Calculated properties

a Ge dangling bond (backed by two Ge and one O) with added H near the interface of GeO2 on Ge(001) (0.8 Å into the Ge from interface 1) was studied in HISS (remark: one site in one model; a lower structure may be missing; not checked against measurements), where its passivation reaction energy (negative if exothermic) exchanging atoms with H2 molecules (Fermi level at mid-gap of Ge) equals -0.80 eV.

Within HSE06 on r²SCAN+rVV10 geometries, 6-layer WSe$_2$ in AbA BcB CaC BcB AbA BcB stacking (site order: bottom to top, uppercase = anion) (remark: not checked against measurements) is found to have a share of the conduction band minimum on layer 5 from the bottom of 29 % and a share of the conduction band minimum on layer 6 from the bottom of 9 %.

VN (space group Fm-3m) (in tension along [110], other stresses relaxed) was studied in r²SCAN (remark: in r2SCAN the structure is unstable, or nearly so, even before it's strained), where its volume change (at 45% tensile strain) equals 25.0 % and its volume change (at 47.5% tensile strain) equals 27.0 %.

the reaction MoH2Cp2* → MoHCp2* + H* on Mo(110) precovered with 10.3 CO per nm² (cell cross-section 1.75 nm^2) was studied in r²SCAN+rVV10//rev-vdW-DF2 (remark: the same calculation in rev-vdW-DF2 missed its lab check on clean surfaces' barriers), where its energy of the transition state less that on the clean surface, both relative to the gas equals 2.98 eV.

Within r²SCAN-D4/SMD//B3LYP-D4, the aqueous reaction S(O)2(OH)(OOH) + H16Si10 (SMILES [SiH2]1[SiH]2[SiH2][SiH]3[SiH2][SiH]1[SiH2][SiH]([SiH2]2)[SiH2]3) → H2SO4 + H16OSi10 (SMILES O[SiH]1[SiH]2[SiH2][SiH]3[SiH2][SiH]([SiH2]2)[SiH2][SiH]1[SiH2]3) (in pure water, 1 M undissociated molecules, continuum solvation only) (remark: checked against only a few measurements) is found to have a Gibbs energy of reaction at 25 °C of -412.0 kJ/mol.

Within GGA-PBEsol, a tungsten interstitial (W$_\text{i}$) in cubic Sc$_2$O$_3$ (space group Ia$\bar{3}$, No. 206) (in the lowest-energy configuration along its migration path) (remark: the supercell may bias an open shell's anisotropy; not checked against measurements) is found to have a lowest principal value of the elastic dipole (positive if it expands the crystal) (charge +2, Fermi level at the valence band top) of 13.6 eV, a middle principal value of the elastic dipole (positive if it expands the crystal) (charge +2, Fermi level at the valence band top) of 16.3 eV and a highest principal value of the elastic dipole (positive if it expands the crystal) (charge +2, Fermi level at the valence band top) of 16.6 eV.

Within r²SCAN, an additional Br atom in a-Ti$_{37}$Al$_{27}$C$_{36}$ (in one cell, at the most stable site, with nearby atoms Al 2.54, Ti 2.54, Ti 2.72, Ti 2.75, Al 2.79, Ti 2.93, Ti 3.18 Å away) (remark: a most stable site has a host atom moved to another place, and a lower one may have been missed; a learned potential made the glass) is found to have a vibrational frequency of Br in the fixed host (lowest of three modes) of 138 cm⁻¹, a vibrational frequency of Br in the fixed host (middle of three modes) of 152 cm⁻¹ and a vibrational frequency of Br in the fixed host (highest of three modes) of 194 cm⁻¹.

the loss of H⁺ and H$_2$O from [Ag(C$_2$H$_8$N$_2$)(H$_2$O)$_2$]⁺ to give [Ag(C$_2$H$_8$N$_2$)(OH)] in water (ligand, in any protonation state: ethylenediamine) was studied in r²SCAN-D4/SMD//B3LYP-D4 with 12 explicit outer waters (remark: the same calculation in ωB97M-V/SMD missed its lab check; the method's mean absolute error on like measurements is 2.6 log units), where its pKa at 25 °C equals 7.1.

Within r²SCAN+rVV10, the etch step (*Ge)2(*SiH)Ge• + NF3(g) → (*Ge)2(*SiH)GeF + NF2(g) (the dangling bond taking F from NF3) on H/Si$_{0.5}$Ge$_{0.5}$(100)-(2×1) at a coverage of one H on each dimer atom (supercell cross-section 1.22 nm²) (remark: one random arrangement of the alloy) is found to have a change in the cell's outward dipole (at the transition state, from the surface before the step) of -0.02 e Å, a Hirshfeld charge of the reacting Ge atom (at the transition state) of 0.05 e, a Hirshfeld charge of the reacting N atom (at the transition state) of 0.20 e, a Hirshfeld charge of the reacting F atom (at the transition state) of -0.14 e and a change in the cell's outward dipole (after the step, with any gaseous product gone, from the surface before the step) of -0.21 e Å.

Cd on Ga's site next to In on Ga's site in wurtzite GaN (space group P63mc) (charge 0, spin 1/2, about Cs symmetry, nucleus: Ga with 4 N at 1.89 to 1.95 Å, 3.91 Å from the atom with the most spin, mean of 2 alike) was studied in DD-PBE0 on HSE06 geometries (remark: the isotropic part lacks core polarization), where its isotropic ⁶⁹Ga hyperfine coupling a equals -27.2 MHz and its axial ⁶⁹Ga hyperfine coupling b (A∥ = a + 2b) equals -0.58 MHz.

Within r²SCAN, iron diffusion by exchange with a vacancy in hexagonal MoP (space group P$\bar{6}$m2, No. 187) (occupying the P lattice site, associated with a missing P atom) (remark: not checked against measurements; an upper bound; activation energies built on it missed their lab check) is found to have a migration barrier (within the (001) plane) of 1.86 eV, a upper bound on the migration barrier (in all three dimensions) of 3.42 eV and a top of the highest hop in which the guest moves (above the lowest guest-vacancy pair) of 0.84 eV.

the elementary step CH$_3$C* → CH$_3$* + C* on NiAl(100) with Al termination was studied in optB88-vdW//rev-vdW-DF2 (remark: the same calculation in rev-vdW-DF2 missed its lab check), where its activation barrier from the adsorbed reactant equals 1.47 eV.

Within RPBE on rescaled r²SCAN geometries, (111) cleavage with Pb replacing Ir atoms at the fracture plane in cubic Ir (space group Fm$\bar{3}$m, No. 225) (Pb areal density 3.91 nm⁻², i.e. 1 per 4 in-plane primitive cells, uncharged cell, interlayer spacing 2.22 Å at the cut) (remark: not checked against measurements) is found to have a change in the rigid work of separation per Pb atom (from the pure crystal's) of -1.69 eV, a peak traction (in rigid separation, estimated at r2SCAN's peak opening) of 27.9 GPa and a relative change in the peak traction (from the pure crystal's, estimated at r2SCAN's peak opening) of -25.2 %.

Within HSE, an antimony atom occupying a nitrogen lattice site (Sb$_\text{N}$) in w-AlN (charge -1, spin 1/2, about Cs symmetry, nucleus: N with 4 Al at 1.84 to 1.90 Å, 3.22 Å from the atom with the most spin) is found to have a principal ¹⁴N hyperfine value (smallest in size) of 29.7 MHz, a principal ¹⁴N hyperfine value (middle in size) of 29.9 MHz, a principal ¹⁴N hyperfine value (largest in size) of 36.0 MHz and a core-polarization part of the isotropic ¹⁴N hyperfine coupling of -1.38 MHz.

Within ωB97M-V//ωB97X-D3(BJ), the gas-phase reaction of RhCl3 with Al(N(CH3)2)3 giving Rh(N(CH3)2)Cl2 and Al(N(CH3)2)2Cl by ligand exchange (remark: not checked against measurements; a ground state's spin is unsure; spin-contaminated) is found to have a transition-state enthalpy at 298 K (relative to the separated reactants, singlet path, step 2 of 2) of -141.9 kJ/mol.

the antipolar Pbca polymorph of Hf$_{0.5}$Zr$_{0.5}$O$_2$ containing 6.25% lanthanum in its cation sublattice and 3.12% chlorine in its anion sublattice (fully relaxed Hf$_{15}$Zr$_{15}$La$_2$O$_{62}$Cl$_2$ supercell, one special quasi-random structure) was studied in r²SCAN+rVV10 (remark: not checked against measurements), where its energy relative to the polar Pca21 phase equals -18.4 meV per formula unit.

Within rev-vdW-DF2, the band of the Si-O stretch of OH bonded to Si (the higher in wavenumber of 2 such; one mode per cell) at the reacting site after the step Zn-O-H* + Hf(NMe2)4 → Zn-O-Hf(NMe2)3* + HNMe2 (earlier: ZnMe2 binds at O-H and loses Me as CH4, then H2O replaces the grafted group's Me with OH, releasing CH4) on α-cristobalite SiO2(101) with 4.9 single silanols per nm² (1.6 nm² cell) (remark: not checked against measurements; the product may have lower forms) is found to have an infrared intensity (per cell, field normal to the surface) of 88 km/mol.

V_N defect in the interface region of Si$_3$N$_4$ on GaN(1$\bar{1}$00) (layer: amorphous Si$_3$N$_4$, distance from interface 2: 1.3 Å, bonded atoms: 3 Si) was studied in HSE (remark: one site in one model; shallow levels aren't counted; the defect moves or rebonds away from this site), where its stable charge with the Fermi level at the VBM of GaN equals 3 e and its stable charge with the Fermi level at the CBM of GaN equals 1 e.

Within HSE06-D3(BJ)//r²SCAN+rVV10, the reaction O-H* + In(acac)3 → O-In(acac)2* + Hacac (first ligand exchange) on hydroxylated β-Ga2O3(010), with 5.8 terminal OH and 5.8 bridging OH per nm² (1.37 nm² cell) (remark: r2SCAN+rVV10 missed its lab check on barriers; crowded by its periodic images; the saddle may be that of another motion) is found to have an activation barrier (from the adsorbed state) of 0.68 eV, a transition-state energy (relative to the separated reactants) of -1.29 eV and a reverse barrier (from the adsorbed state) of 0.85 eV.

substitutional Rh at a top-layer Si site of Ni/Si-terminated NiSi(010) (indexed with b < a < c) was studied in rev-vdW-DF2, where its height of Rh above the clean surface's top atoms equals 0.21 Å, its displacement of Rh from the lattice site equals 0.46 Å, its distance from Rh to the nearest Si equals 2.41 Å, its distance from Rh to the nearest Ni equals 2.51 Å, its Bader charge of Rh equals -0.43 e and its largest displacement of a host atom equals 0.40 Å.

Within r²SCAN, an O atom (bonded to 3 In and 1 Zn; 2.42 Å from the defect) at an O vacancy with one H 4.4 Å away (charge -1; as H on metal; the missing O was bonded to 2 In and 2 Zn; the metals nearest to the vacant site are In at 1.8 Å, In at 2.0 Å, Zn at 2.2 Å, Zn at 3.2 Å and In at 3.5 Å) in amorphous ternary oxide containing indium and zinc in a mole ratio of 2 to 1 (remark: such values missed their lab check; a learned potential made the glass; the structure isn't a minimum in HSE06; it may ionize in a larger cell; metals trap two of the electrons, and in HSE06 such forms are almost never as stable as charge +1) is found to have a quadrupole coupling C_Q of ¹⁷O of 3.92 MHz and a field-gradient asymmetry η of 0.47.

Within rev-vdW-DF2, the band of the Ge-H stretch of GeH bonded to three Ge (one mode per cell) beside the reacting site before the step SiH4(g) → SiH3* + H* (at two bonded surface atoms (bare Ge and bare Ge)) on (110)-oriented germanium with hydrogen surface termination outside the reaction site (supercell cross-section 1.4 nm²) (remark: not checked against measurements) is found to have an infrared intensity (per cell, field normal to the surface) of 15 km/mol.

Within DD-RSH-CAM, an yttrium atom occupying a tin lattice site (Y$_\text{Sn}$) in inverse spinel Zn$_2$SnO$_4$ (space group P4$_1$22, No. 91) is found to have a distance from the Y atom to its nearest neighbour, O (charge +1) of 2.15 Å, a displacement of the Y atom from the lattice site (charge +1) of 0.24 Å, a distance from the Y atom to its nearest neighbour, O (charge -1) of 2.15 Å and a displacement of the Y atom from the lattice site (charge -1) of 0.09 Å.

Within ωB97M-V/C-PCM//B3LYP-D4, the aqueous cleavage of the Si-F bond of Si(OH)3-F by OH⁻ (2 further explicit waters, etchant at 1 mol/L, associative path) (remark: this method missed its lab check; the change with temperature is unreliable) is found to have a log10 of the Eyring rate per bond in s⁻¹ (80 °C, 1 mol/L of etchant) of 6.1.